At the LAK on r²SCAN geometries level, an In atom (with a share of the trapped electrons; neighbours O at 2.09, 2.13 and 2.17 Å; nearest metal Ga at 2.73 Å; 1.41 Å from the defect) at an O vacancy (charge 0; the missing O was bonded to 2 In and 1 Ga; nearest metals In at 1.4 Å, Ga at 1.7 Å, In at 2.2 Å, Ga at 3.7 Å and Ga at 3.7 Å) in amorphous InGaZnO4 (remark: such values missed their lab check, which had only other elements; a learned potential made the glass) shows a quadrupole coupling C_Q of ¹¹⁵In of -208 MHz and a field-gradient asymmetry η of 0.60.